Simulation summary

crystal  space group  system  theory  remark  result  measured
(100) NiCoTi$_2$Si$_2$ surface  #31  3.7 Å thick  DFT (PBE)  -  workfunction 4.5 eV  -
In$_4$AuCo  #166  -  MACE-MPA-0 (machine-learned potential)  -  ΔE$_f$ -0.1 eV atom⁻¹  -
Sc$_2$LaS$_4$I  #123  neutral sulfur vacancy (V$_{S}$), 32-atom supercell, referenced to the pure elements  r2SCAN+D3(BJ)-ATM  doubtful: it includes the strain energy of another functional's geometry  energy of formation 3.6 eV  -
ZnSnSSe  #160  ultrathin sheet, thickness 1 layer  rVV10  doubtful  E$_{vac}$ − E$_{CBM}$ 4.0 eV  -
Al$_4$GaSb$_5$  #44  neutral antimony interstitial (Sb$_{i}$), 30-atom host supercell  r2SCAN meta-GGA  -  largest displacement of a host atom 1.845 Å  -
TiMg$_2$GeO$_6$  #146  gallium-for-titanium substitution (Ga$_{Ti}$), 1-in-4 replacement  r2SCAN meta-GGA  doubtful: it includes the strain energy of another functional's geometry  ΔE$_{sub}$ 6.2 eV  -
TiMoS2Te2  P-6m2  -  DFT-LDA  -  density of electronic states g(E) within roughly 0.4 eV on either side of the Fermi level 0.623 states/eV per atom; largest on-site spin moment 0.005 μB  -
SnTiSSe$_3$  #6  ultrathin sheet, thickness 1 layer  DFT-LDA  -  density of electronic states g(E) within roughly 0.2 eV on either side of the Fermi level 0.199 states/eV per atom  -
(11$\bar{2}$0) hexagonal HfB$_2$ surface  -  6.3 Å thick  r2SCAN meta-GGA  -  γ$_{surf}$ 3.7 J m-2  -
defect chalcopyrite Ga$_2$ZnS$_4$  #82  -  DFT (PBEsol)  -  unit-cell edge length a 5.272 Å; unit cell dimension c 10.39 Å  a = 5.274, c = 10.44 Å (defect chalcopyrite, 298 K, structure uncertain)
Pt2GeSi  P21/m  -  PET-OMAD-S (machine-learned potential)  without LO-TO splitting  top zone-centre optical mode 380 1/cm  -
Al$_2$In$_4$B$_2$SbAs$_7$  #38  -  DFT-LDA  doubtful: the gap is so narrow that the bands may be inverted  direction-averaged hole mass m$_h$ (harmonic mean) 0.068 m0  -